When Pd on Si's site in diamond cubic Si (Fd-3m) (charge -1, spin 1/2, about C1 symmetry, nucleus: Si with 4 Si at 2.35 to 2.38 Å, 3.67 Å from the atom with the most spin, mean of 2 alike) is calculated with DD-PBE0 on HSE06 geometries (remark: not the lowest state that a search found; the ground state is unsure), the Voronoi spin population of the atom is 0.021 electrons.